Calculated properties

At the HSE06 level, an O vacancy with added 2 H near the interface of amorphous HfO2 on amorphous In2O3 (0.6 Å into the amorphous In2O3 from interface 1) (remark: one site in one model; one charge is only metastable; the passivant doesn't stay bonded at the defect; includes a wider rearrangement of the stack; this method missed its lab check) shows a thermodynamic transition level ε(+4/+3) relative to the valence band maximum of amorphous In2O3 of 4.84 eV and a thermodynamic transition level ε(+4/+2) relative to the valence band maximum of amorphous In2O3 of 3.05 eV.